Compound  Symmetry  System  Theory  Result
orthorhombic Al1 Co1 Ni1 Ti1  Pmmm  -  LDA  average DOS within approximately ±0.2 eV of the Fermi level 0.806 states/eV per atom; average vF 3.267 10⁵ m/s
tetragonal Cu3 Mg4 Rh1  P4/mmm  -  r²SCAN+SOC  average DOS within approximately ±0.2 eV of the Fermi level 0.407 states/eV per atom
tetragonal Hf1 Ni1 Si1  P4/nmm  -  AM05  average DOS within approximately ±0.2 eV of the Fermi level 0.503 states/eV per atom
tetragonal Ta1 W4  I4/mmm  -  vdW-DF-cx  average DOS within approximately ±0.2 eV of the Fermi level 0.326 states/eV per atom
hexagonal B2 Ca1 Cu3  P6/mmm  -  r2SCAN  average DOS within approximately ±0.2 eV of the Fermi level 0.509 states/eV per atom; ħω_p (directional average) 6.213 eV; ab-plane unscreened plasma frequency 5.877 eV; ħω_p,c 6.835 eV; bulk resistivity × MFP, directional mean 8.156 10⁻¹⁶ Ω m²; ρ0λ within the basal plane 8.376 10⁻¹⁶ Ω m²
delafossite PdCoO2  R-3m  -0.75% uniaxial strain along [1-100]  r2SCAN  average DOS within approximately ±0.2 eV of the Fermi level 0.122 states/eV per atom; strain energy per atom 0.452 meV atom⁻¹; tension-positive uniaxial stress -1.982 GPa
tetragonal Sc2 Ti1 Zn1  P4/mmm  -  r²SCAN+rVV10  average DOS within approximately ±0.2 eV of the Fermi level 0.889 states/eV per atom; average vF 2.322 10⁵ m/s
tetragonal Al1 Ir2 Zn1  P4/mmm  -  PBEsol+SOC  average DOS within approximately ±0.2 eV of the Fermi level 0.307 states/eV per atom
tetragonal Pd3 W1  I4/mmm  P = 2.5 GPa  HSE06  average DOS within approximately ±0.2 eV of the Fermi level 0.485 states/eV per atom; average vF 5.359 10⁵ m/s
hexagonal Al3 Ge1 La2  P6̄m2  -  revTPSS  average DOS within approximately ±0.2 eV of the Fermi level 0.439 states/eV per atom
orthorhombic Mg1 Pt1 Sc1  Cmcm  -  r2SCAN  average DOS within approximately ±0.2 eV of the Fermi level 0.592 states/eV per atom
hexagonal C2 In1 S1 Zr4  P6̄m2  -  r²SCAN+D3(BJ)-ATM  average DOS within approximately ±0.2 eV of the Fermi level 0.219 states/eV per atom
tetragonal Ag1 Sn1 Y2  P4/mmm  -  PBEsol  average DOS within approximately ±0.2 eV of the Fermi level 0.971 states/eV per atom; average vF 2.696 10⁵ m/s; isotropic shear modulus μ (Hill approximation) 24.86 GPa; modulus of elasticity (Hill average) 66.85 GPa; C11 109.3 GPa; C12 36.72 GPa
trigonal As1 Ga3 N3 Sb1  P3m1  -  r2SCAN  average DOS within approximately ±0.2 eV of the Fermi level 0.217 states/eV per atom
tetragonal Co1 In1 Sc2  P4/mmm  -  v2-sregTM  average DOS within approximately ±0.2 eV of the Fermi level 0.454 states/eV per atom; average vF 4.530 10⁵ m/s; spin polarization around the Fermi energy 6.23 %; maximum local spin moment 1.298 Bohr magnetons
tetragonal Ta2 Ti1 W1  P4/mmm  at the lattice parameters of TiTa₂Cr  MS1  average DOS within approximately ±0.2 eV of the Fermi level 1.244 states/eV per atom; average vF 4.265 10⁵ m/s
TiV2SiC4  P3m1  -  HSE06  average DOS within approximately ±0.2 eV of the Fermi level 0.202 states/eV per atom; isotropic shear modulus μ (Hill approximation) 80.80 GPa; modulus of elasticity (Hill average) 215.0 GPa; C11 341.5 GPa; C12 145.7 GPa; C13 146.8 GPa
hexagonal C2 Se1 Sn1 Zr4  P6̄m2  -  TPSS  average DOS within approximately ±0.2 eV of the Fermi level 0.366 states/eV per atom
Pt5GeSi3  Amm2  -  MS-B86bl  average DOS within approximately ±0.2 eV of the Fermi level 0.352 states/eV per atom
trigonal Ag2 Al4 Cu1 Ir1  P3m1  -  rev-vdW-DF2  average DOS within approximately ±0.2 eV of the Fermi level 0.233 states/eV per atom
tetragonal Ag3 Al4 Ti1  P4/mmm  -  r²SCAN+rVV10  average DOS within approximately ±0.2 eV of the Fermi level 0.393 states/eV per atom
SrAlLaIn  P4mm  -  optB88-vdW  average DOS within approximately ±0.2 eV of the Fermi level 0.702 states/eV per atom
tetragonal Ag3 Sc1 Sr2  P4/mmm  -  mBEEF  average DOS within approximately ±0.2 eV of the Fermi level 0.776 states/eV per atom
orthorhombic Hf1 N2 Ti2  Immm  P = 10 GPa  HISS  average DOS within approximately ±0.2 eV of the Fermi level 0.277 states/eV per atom